Formula  Space group  Method  Voigt–Reuss–Hill shear modulus [GPa]  Young's modulus E in the Hill approximation [GPa]  Elastic stiffness c11 [GPa]  Elastic stiffness c12 [GPa]  Elastic stiffness c13 [GPa]  Elastic stiffness c33 [GPa]
Al2NP  R3m  r²SCAN  66.72  169.3  213.4  68.22  61.10  300.4
Ir2Fe3Cr3  #187  SevenNet-l3i5 (machine-learned potential)  36.63  102.5  238.2  182.4  121.5  224.7
Sn3S5Se  #156  SevenNet-l3i5+D3(BJ) (machine-learned potential)  18.86  48.04  110.0  41.90  15.04  29.99
ZrHf4C5  #166  PET-OMAD-S (machine-learned potential)  156.8  381.6  424.9  110.5  137.9  396.2